Formula	Space group	Theory	Volume [Å³ per atom]
orthorhombic Ga2InN3	No. 44	RPBE	13.6